Within hybrid DFT (HSE06), Hf(Al)-Si(Al) in α-Al2O3 (R-3c, no. 167) (charge +1, spin 1/2, about C3 symmetry, nucleus: Al with 6 O at 1.83 to 2.05 Å, 3.37 Å from the atom with the most spin, mean of 3 alike) (remark: this charge is never the stable one; the isotropic part lacks core polarization) is found to have a smallest-magnitude principal value of the ²⁷Al hyperfine tensor of 3.31 MHz, an intermediate-magnitude principal value of the ²⁷Al hyperfine tensor of 3.40 MHz and a ²⁷Al principal hyperfine constant Aii (largest in magnitude) of 4.87 MHz.